PBEsol run on cubic SrTiO3 (space group Pm-3m), W substituting for Ti, 1 in 8 (remark: doubtful) finished: substitutional energy = 3.3 eV
HSE06 run on rhombohedral Zn3Mg4 (space group R-3, rhombohedral), silver replacing magnesium (next to 8 Mg and 6 Zn), 1 in 16 finished: substitutional energy = -0.6 eV
PBEsol run on monoclinic Hg2Cd2S3Se (space group Pm, monoclinic), iodine replacing selenium, 1 in 4 (remark: doubtful) finished: substitutional energy = 0.2 eV
r²SCAN run on tetragonal Hf3Ge2 (space group P4/mbm, tetragonal), cadmium replacing germanium, 1 in 12 finished: substitutional energy = 2.5 eV